Simulation summary

BaAl4O7 [C2/c] (at 300 K) was studied in r²SCAN, where its lattice thermal conductivity equals 7.1 W/(m K), its isotopically pure lattice thermal conductivity equals 7.1 W/(m K), its lattice thermal conductivity in 100 nm grains equals 4.6 W/(m K), its lattice thermal diffusivity equals 3.5 mm²/s, its isochoric heat capacity equals 2.03 MJ/(m³ K) and its heat capacity weighted anharmonic linewidth percent of frequency equals 1.2.
Within r²SCAN, SnMgTeO6 [P321] (at 600 K) is found to have a lattice thermal conductivity of 4.1 W/(m K), an isotopically pure lattice thermal conductivity of 4.1 W/(m K), a lattice thermal conductivity in 100 nm grains of 3.0 W/(m K), a lattice thermal diffusivity of 1.2 mm²/s, an isochoric heat capacity of 3.27 MJ/(m³ K) and a heat capacity weighted anharmonic linewidth percent of frequency of 2.4.
Sr2Si2O5(OH)2·H2O [Fdd2] (at 300 K) was studied in r²SCAN, where its lattice thermal conductivity (a) equals 1.9 W/(m K), its lattice thermal conductivity (b) equals 1.5 W/(m K) and its lattice thermal conductivity (c) equals 1.8 W/(m K).
Sr2MnB2O6 [C2/m] (at 300 K) was studied in r2SCAN+U, where its lattice thermal conductivity (a) equals 3.1 W/(m K), its lattice thermal conductivity (b) equals 3.0 W/(m K) and its lattice thermal conductivity (c) equals 2.8 W/(m K).
Within r²SCAN, BiInTeO6 [P-31c] (at 600 K) is found to have a lattice thermal conductivity (a) of 2.3 W/(m K), a lattice thermal conductivity (b) of 2.3 W/(m K) and a lattice thermal conductivity (c) of 2.0 W/(m K).
elpasolite CrKCs2F6 (at 300 K) was studied in r2SCAN+U, where its lattice thermal conductivity equals 1.3 W/(m K), its isotopically pure lattice thermal conductivity equals 1.3 W/(m K), its lattice thermal conductivity in 100 nm grains equals 1.0 W/(m K), its lattice thermal diffusivity equals 0.62 mm²/s, its isochoric heat capacity equals 2.02 MJ/(m³ K) and its heat capacity weighted anharmonic linewidth percent of frequency equals 6.8.
Sr3Y(BO3)3 [R-3] (at 300 K) was studied in r²SCAN, where its lattice thermal conductivity (a) equals 0.99 W/(m K), its lattice thermal conductivity (b) equals 0.99 W/(m K) and its lattice thermal conductivity (c) equals 1.3 W/(m K). When Sr3Y(BO3)3 (R-3) is measured, the thermal conductivity is 1.4 W/(m K) (undoped host).
FeY2O5 [Pnma] (at 300 K) was studied in r2SCAN+U, where its lattice thermal conductivity equals 5.6 W/(m K), its isotopically pure lattice thermal conductivity equals 5.6 W/(m K), its lattice thermal conductivity in 100 nm grains equals 3.5 W/(m K), its lattice thermal diffusivity equals 2.3 mm²/s, its isochoric heat capacity equals 2.49 MJ/(m³ K) and its heat capacity weighted anharmonic linewidth percent of frequency equals 2.3.
AgCuAl2O4 [P-6m2] (at 300 K) was studied in r²SCAN, where its lattice thermal conductivity (a) equals 45 W/(m K), its lattice thermal conductivity (b) equals 45 W/(m K) and its lattice thermal conductivity (c) equals 32 W/(m K).
Within r²SCAN, Ga2CuAsS2 [I-4m2] (at 600 K) is found to have a lattice thermal conductivity (a) of 5.0 W/(m K), a lattice thermal conductivity (b) of 5.0 W/(m K) and a lattice thermal conductivity (c) of 3.4 W/(m K).
Within r²SCAN, RhVAs [Pnma] (at 300 K) is found to have a lattice thermal conductivity of 7.9 W/(m K), an isotopically pure lattice thermal conductivity of 7.9 W/(m K), a lattice thermal conductivity in 100 nm grains of 5.2 W/(m K), a lattice thermal diffusivity of 3.0 mm²/s, an isochoric heat capacity of 2.61 MJ/(m³ K) and a heat capacity weighted anharmonic linewidth percent of frequency of 0.81.
ReLi5N4 [Pmmn] (at 300 K) was studied in r²SCAN, where its lattice thermal conductivity equals 8.4 W/(m K), its isotopically pure lattice thermal conductivity equals 8.5 W/(m K), its lattice thermal conductivity in 100 nm grains equals 5.0 W/(m K), its lattice thermal diffusivity equals 3.1 mm²/s, its isochoric heat capacity equals 2.70 MJ/(m³ K) and its heat capacity weighted anharmonic linewidth percent of frequency equals 2.0.
Within r²SCAN, PdAl [P213] (at 600 K) (remark: metallic, and in good metals electrons carry most of the heat; by r2SCAN, their part is 55 W/(m K) at 300 K; the lattice part leaves out scattering by electrons, so may be too high) is found to have a lattice thermal conductivity of 3.6 W/(m K), an isotopically pure lattice thermal conductivity of 3.6 W/(m K), a lattice thermal conductivity in 100 nm grains of 2.7 W/(m K), a lattice thermal diffusivity of 1.3 mm²/s, an isochoric heat capacity of 2.81 MJ/(m³ K) and a heat capacity weighted anharmonic linewidth percent of frequency of 3.6.
Within r²SCAN, Sn2ZrO6 [P-31m] (at 600 K) is found to have a lattice thermal conductivity of 7.8 W/(m K), an isotopically pure lattice thermal conductivity of 7.9 W/(m K), a lattice thermal conductivity in 100 nm grains of 5.5 W/(m K), a lattice thermal diffusivity of 2.5 mm²/s, an isochoric heat capacity of 3.14 MJ/(m³ K) and a heat capacity weighted anharmonic linewidth percent of frequency of 2.6.
SrGeOSe2 [P212121] (at 600 K) was studied in r²SCAN, where its lattice thermal conductivity equals 0.63 W/(m K), its isotopically pure lattice thermal conductivity equals 0.63 W/(m K), its lattice thermal conductivity in 100 nm grains equals 0.57 W/(m K), its lattice thermal diffusivity equals 0.39 mm²/s, its isochoric heat capacity equals 1.60 MJ/(m³ K) and its heat capacity weighted anharmonic linewidth percent of frequency equals 5.3.
Within r²SCAN, Y4N2Te2S [C2/m] (at 600 K) is found to have a lattice thermal conductivity of 2.2 W/(m K), an isotopically pure lattice thermal conductivity of 2.2 W/(m K), a lattice thermal conductivity in 100 nm grains of 1.8 W/(m K), a lattice thermal diffusivity of 1.3 mm²/s, an isochoric heat capacity of 1.65 MJ/(m³ K) and a heat capacity weighted anharmonic linewidth percent of frequency of 3.0.
Within r²SCAN, Cu2PO4F [C2/c] (at 300 K) is found to have a lattice thermal conductivity (a) of 1.5 W/(m K), a lattice thermal conductivity (b) of 1.6 W/(m K) and a lattice thermal conductivity (c) of 1.4 W/(m K).
Within r2SCAN+rVV10, TiSb3S8 [R-3m] (at 300 K) (remark: metallic, and in good metals electrons carry most of the heat; the lattice part leaves out scattering by electrons, so may be too high) is found to have a lattice thermal conductivity (a) of 7.0 W/(m K), a lattice thermal conductivity (b) of 7.0 W/(m K) and a lattice thermal conductivity (c) of 2.0 W/(m K).
Within r²SCAN, CAS2 [P-3c1] (at 600 K) is found to have a lattice thermal conductivity (a) of 5.5 W/(m K), a lattice thermal conductivity (b) of 5.5 W/(m K) and a lattice thermal conductivity (c) of 3.4 W/(m K).
Cr3Al2CuS8 [R3m] (at 300 K) was studied in r²SCAN, where its lattice thermal conductivity equals 12 W/(m K), its isotopically pure lattice thermal conductivity equals 12 W/(m K), its lattice thermal conductivity in 100 nm grains equals 4.6 W/(m K), its lattice thermal diffusivity equals 5.8 mm²/s, its isochoric heat capacity equals 2.05 MJ/(m³ K) and its heat capacity weighted anharmonic linewidth percent of frequency equals 0.86.
Within r²SCAN, Cu3BaO4 [Cmmm] (at 600 K) is found to have a lattice thermal conductivity (a) of 3.8 W/(m K), a lattice thermal conductivity (b) of 3.4 W/(m K) and a lattice thermal conductivity (c) of 1.3 W/(m K).
AlYSr2S5 [Cmc21] (at 300 K) was studied in r²SCAN, where its lattice thermal conductivity equals 2.4 W/(m K), its isotopically pure lattice thermal conductivity equals 2.4 W/(m K), its lattice thermal conductivity in 100 nm grains equals 1.8 W/(m K), its lattice thermal diffusivity equals 1.5 mm²/s, its isochoric heat capacity equals 1.57 MJ/(m³ K) and its heat capacity weighted anharmonic linewidth percent of frequency equals 1.8.
Within r2SCAN+rVV10, AlAgP2S6 [C2] (at 300 K) is found to have a lattice thermal conductivity (a) of 1.7 W/(m K), a lattice thermal conductivity (b) of 1.5 W/(m K) and a lattice thermal conductivity (c) of 0.66 W/(m K).
NbNaKOF5 [Pna21] (at 300 K) was studied in r²SCAN, where its lattice thermal conductivity (a) equals 0.89 W/(m K), its lattice thermal conductivity (b) equals 0.83 W/(m K) and its lattice thermal conductivity (c) equals 0.88 W/(m K).